Calculated properties

Pt substituting for Mg (3-fold site) in Mg3BN3 in P63/mmc (1 in 24) was studied in LDA (remark: doubtful: it includes the strain energy of another functional's geometry), where its substitution energy E_sub equals 3.99 eV.

monoclinic Sc3Pd2Ge4 in C2/m, No. 12 was studied in PBEsol, where its D(E) averaged from about 0.4 eV below to about 0.4 eV above EF equals 0.422 states/eV per atom.

monoclinic ordered InGaTe1.5S1.5 in Cm, No. 8 was studied in LDA (remark: doubtful: the gap is so narrow that the bands may be inverted), where its directionally averaged hole effective mass (harmonic mean) equals 0.389 m₀.

Within r2SCAN, orthorhombic Ag3BiSe4 in Pmn21, No. 31 is found to have a unit-cell edge length a of 8.534 Å, a unit-cell parameter b of 7.484 Å and a unit-cell parameter c of 7.095 Å.

Within HSE06, hexagonal TaSnSe2 (11-20) in P63/mmc, No. 194 (5.1 Å film) is found to have a calculated energy band gap of 0.00 eV.

The (10-10) surface of Ca2CdO3 in P-3m1 (11.7 Å film) was studied in HSE06, where its calculated smallest valence-to-conduction band gap at the same k-point equals 1.794 eV.

Cu substituting for Ru in B2 TiRu in Pm-3m (1 in 16) was studied in PBEsol, where its D(E) averaged from about 0.4 eV below to about 0.4 eV above EF equals 0.385 states/eV per atom.

Within r2SCAN, Se substituting for P (site 1 of 4) in Ga2PAs in Pm (1 in 8) (remark: doubtful) is found to have a substitution energy E_sub of 0.78 eV.

The Ti_Zn× defect in tetragonal Ti2NbZn in I4/mmm, No. 139 (36-atom cell, from the pure elements) was studied in PBEsol, where its E_form equals 0.90 eV.

tetragonal BaGa4Al3 in P4/mmm, No. 123 was studied in HSE06, where its D(E) averaged from about 0.4 eV below to about 0.4 eV above EF equals 0.251 states/eV per atom, its isotropic shear modulus μ (Hill approximation) equals 37.47 GPa, its polycrystalline Young's modulus (Hill) equals 91.96 GPa, its stiffness matrix element C11 equals 92.68 GPa, its stiffness matrix element C12 equals 42.14 GPa and its stiffness matrix element C13 equals 26.98 GPa.

triclinic Cu5SbAs2Se8 in P1, No. 1 (close pair) was studied in HSE06 (remark: doubtful: it includes the strain energy of another functional's geometry), where its defect–defect interaction energy (negative if attractive) equals -1.628 eV.

Within SevenNet-0 (machine-learned potential), RbMgBi in P4/nmm is found to have an incompressibility of 19 GPa.

Within r2SCAN, the Vac_Cu× defect (site 1 of 2) in tetragonal SrCu3O4 in P4/mmm, No. 123 (32-atom cell, from the pure elements) is found to have an E_form of 2.06 eV.

Within OFR2, Fe substituting for Mn in TiVCrMn in P4mm (1 in 8) (remark: doubtful: it includes the strain energy of another functional's geometry) is found to have a substitution energy E_sub of -0.22 eV.

The Ge_Al defect in cubic ZrCo2Al in Fm-3m, No. 225 (1 in 8) was studied in r2SCAN, where its D(E) averaged from about 0.4 eV below to about 0.4 eV above EF equals 0.402 states/eV per atom, its spin polarization around the Fermi energy equals 62.15 %, its total magnetization of the cell equals 9 Bohr magnetons and its largest on-site spin moment equals 0.883 Bohr magnetons.

hexagonal Mg3Hf3Zr (0001) in P63/m, No. 176 (7.4 Å film) was studied in r2SCAN+SOC, where its γ_surf equals 1.40 J/m2.

Within LDA, the (001) surface of Au3InGaSb in P21/m (8.1 Å film) (remark: doubtful: it includes the strain energy of another functional's geometry) is found to have a γ_surf of 0.76 J/m2.

monoclinic Au8In (100) in C2/m, No. 12 (8.6 Å film) was studied in PBEsol, where its electron work function equals 5.11 eV.

Within PBEsol, tetragonal Na2TlPS4 in I-42m, No. 121 is found to have a ΔHf of -0.72 eV per atom.

orthorhombic Zr3N2 (100) in Immm, No. 71 (9.8 Å film) was studied in HSE06, where its D(E) averaged from about 0.2 eV below to about 0.2 eV above EF equals 0.467 states/eV per atom.

Within MACE-MPA-0 (machine-learned potential), the (110) surface of MoCo3Al2 in P4/mmm (7.7 Å film) is found to have a γ_surf of 2.25 J/m2.

Within r2SCAN, the Co_Pt defect (next to 4 Mg and 8 Pt) in tetragonal MgPt6Bi in P4/mmm, No. 123 (1 in 24) is found to have a unit-cell edge length a of 4.002 Å, a unit-cell parameter c of 8.123 Å, an average distance from the dopant site to its 12 nearest neighbors of 2.754 Å and a change in average atomic volume of -0.423 %.

The Vac_Sn× defect in Sr2PbO4-type cadmium stannate (28-atom cell) was studied in optB88-vdW, where its total magnetization of the cell equals 4 Bohr magnetons and its largest on-site spin moment equals 0.738 Bohr magnetons.

tetragonal MgAu2Bi (110) in P4/mmm, No. 123 (7.3 Å film) was studied in BEEF-vdW (remark: doubtful: it includes the strain energy of another functional's geometry), where its γ_surf equals 0.53 J/m2.

HfSc8Ge3N3 in Cm (far pair) was studied in HSE06, where its D(E) averaged from about 0.4 eV below to about 0.4 eV above EF equals 0.438 states/eV per atom.

tetragonal Ti3MoC4 in I4/mmm, No. 139 was studied in PET-OMat-S (machine-learned potential), where its mean atomic volume equals 10.2 Å³ per atom.

N substituting for O (4-fold site) in BaCoSe2O8 in R-3 (1 in 24) was studied in r2SCAN+rVV10 (remark: doubtful: it includes the strain energy of another functional's geometry), where its substitution energy E_sub equals 4.74 eV.

The Y_Mo defect (12-fold site) in tetragonal Mo3B2 in P4/mbm, No. 127 (8.33% Y) was studied in r2SCAN, where its D(E) averaged from about 0.4 eV below to about 0.4 eV above EF equals 0.499 states/eV per atom.

Tl2SeI4 in I4/mmm was studied in HISS, where its calculated energy band gap equals 2.38 eV.

Within HSE03, the (11-20) surface of TiTaNb2C3 in R3m (7.8 Å film) is found to have a calculated energy band gap of 0.00 eV.

The Hf_Al defect in NiAs-type aluminum arsenide in P63/mmc, No. 194 (1 in 18) was studied in HSE06 (remark: doubtful), where its D(E) averaged from about 0.4 eV below to about 0.4 eV above EF equals 0.088 states/eV per atom.

Within PBEsol, cubic LaYAg2 (110) in Fm-3m, No. 225 (7.8 Å film) is found to have a γ_surf of 0.97 J/m2.